PET-OMat-S (machine-learned potential) gives YAgZrS4 in Imma a bulk modulus B of 62 GPa.